{"compound": "silicon (amorphous, hydrogenated, 10 at.% H, cell formula H12Si108)", "system": "reaction Si-Si + H2S → Si-SH + H-Si of one molecule with one Si-Si bond, at one 2.45 Å bond picked for a low product, with the attacked Si bonded to 1 H and 3 Si, and the leaving Si to 4 Si at angles of 109°, 119° and 122° to the bond", "method": "r²SCAN on r²SCAN+rVV10 geometries", "remark": "not checked against measurements; a learned potential made the glass; some cells of the glass have a lower form", "encounter complex energy relative to the infinitely separated molecule and glass [eV]": -0.12}